When [MoO2(C2HO4)(C2H2O4)(C2O4)]− in water (distorted octahedral, singlet, ligand bound by 4 carboxyl O, protonated at carboxyl O ×3; ligand, in any protonation state: oxalate) is calculated with B3LYP-D4/C-PCM with no outer waters, the minimum Mo–O_carboxyl bond distance is 1.993 Å, the largest distance from Mo to a coordinated carboxyl O atom is 2.511 Å, the shortest Mo=O bond length is 1.681 Å and the longest Mo–O(oxo) distance is 1.717 Å.